Computed values

r²SCAN+rVV10 gives the reaction Si-CH3 + NH3 → Si-NH2 + CH4 of one molecule with one Si-CH3 bond in OSG (SiCOH) with one methyl group per Si atom (modeled as Si22C22O33H66) (one representative 1.83 Å Si–C bond, first shell of attacked Si: 3 O + 1 C, of leaving C: 3 H + 1 Si at 110°, 111° and 111° from the bond, values for the reacted structure) (remark: the glass is a bond-switching model; the molecule splits at another bond first) a net charge on the attacked Si by Bader partitioning of 3.23 e and a q_Bader(N of the molecule) of -1.64 e.
r²SCAN+rVV10 predicts that the reaction Si-CH3 + H2 → Si-H + CH4 of one molecule with one Si-CH3 bond in amorphous porous organosilicate (SiCOH) with a 2:3 molar ratio of methyl groups to silicon (Si27C18O45H54 structural model) (saddle-point configuration for scission of one 1.83 Å bond selected as typical, 3 O and 1 C on the attacked Si, 3 H and 1 Si on the outgoing C, whose other bonds start at 110°, 110° and 112° to it) (remark: the glass is a bond-switching model; other bonds change too) has a net charge on the attacked Si by Bader partitioning of 3.20 e, a Bader charge q(C) of the leaving atom of -0.52 e, a Bader charge of the molecule-derived attacking H of -0.50 e and a partial charge (Bader) on the transferred H of 0.10 e.
r²SCAN+rVV10 predicts that the reaction Si-OH + H2O → Si-OH + H2O of one molecule with one Si-OH bond in non-crystalline SiO2 with 1 mol of OH per 6 mol of Si (simulation cell Si36O75H6) (at one 1.61 Å bond picked as typical, with the attacked Si bonded to 4 O, and the leaving O to 1 H and 1 Si at an angle of 127° to the bond, at the transition state) (remark: the glass is a bond-switching model) has a net charge on the attacked Si by Bader partitioning of 3.27 e, a Bader charge q(O) of the leaving atom of -1.41 e, a q_Bader(O of the molecule) of -1.38 e and a partial charge (Bader) on the transferred H of 0.66 e.
r²SCAN+rVV10 gives the reaction Si-N + HCl → Si-Cl + H-N of one molecule with one Si-N bond in amorphous hydrogenated silicon carbonitride (a-SiCN:H) containing 39 at.% hydrogen (Si36N22C28H54 model) (at one 1.77 Å bond picked as typical, with the attacked Si bonded to 1 N and 3 C, and the leaving N to 3 Si at angles of 113° and 119° to the bond, in the product) (remark: the glass is a bond-switching model) a net charge on the attacked Si by Bader partitioning of 2.73 e, a Bader charge q(N) of the leaving atom of -2.01 e, a q_Bader(Cl of the molecule) of -0.76 e and a partial charge (Bader) on the transferred H of 0.45 e.
r²SCAN+rVV10 predicts that the reaction Si-F + HBr → Si-Br + HF of one molecule with one Si-F bond in fluorosilicate glass (SiOF) with 7 atomic percent fluorine (model composition Si36F8O68) (at one 1.58 Å bond picked as typical, with the attacked Si bonded to F at 1.58, O at 1.60, O at 1.62 and O at 1.62 Å, and the leaving F to 1 Si, at the transition state) (remark: the glass is a bond-switching model) has a net charge on the attacked Si by Bader partitioning of 3.17 e, a Bader charge q(F) of the leaving atom of -0.79 e, a q_Bader(Br of the molecule) of -0.52 e and a partial charge (Bader) on the transferred H of 0.57 e.
r²SCAN+rVV10 predicts that the reaction Si-N + H2 → Si-H + H-N of one molecule with one Si-N bond in amorphous Si2N2O (at one 1.73 Å bond picked as typical, with the attacked Si bonded to 1 O and 3 N, and the leaving N to 3 Si at angles of 86° and 119° to the bond, before the molecule comes) (remark: a learned potential made the glass) has a net charge on the attacked Si by Bader partitioning of 3.12 e and a Bader charge q(N) of the leaving atom of -2.34 e.
r²SCAN+rVV10 predicts that the reaction Si-N + H2 → Si-H + H-N of one molecule with one Si-N bond in amorphous Si40O40N18C10H14 cell representing SiOCN with 11 at.% H (at one 1.73 Å bond picked for a low transition state, with the attacked Si bonded to 2 O, 1 N and 1 C, and the leaving N to 3 Si at angles of 107° and 135° to the bond, in the product) (remark: the glass is a bond-switching model; the attacked bond doesn't fully break) has a net charge on the attacked Si by Bader partitioning of 2.99 e, a Bader charge q(N) of the leaving atom of -1.99 e, a Bader charge of the molecule-derived attacking H of -0.67 e and a partial charge (Bader) on the transferred H of 0.44 e.
r²SCAN+rVV10 gives the reaction Si-O + H2 → Si-H + H-O of one molecule with one Si-O bond in P-doped silica glass (PSG, atomic P/Si = 1/8, Si32P4O74 supercell) (before the molecule approaches to attack Si with 4 O neighbours, at one 1.63 Å bond chosen for a low-lying transition state, the departing O joined to 2 Si at 132° to the bond) (remark: the glass is a bond-switching model) a net charge on the attacked Si by Bader partitioning of 3.26 e and a Bader charge q(O) of the leaving atom of -1.62 e.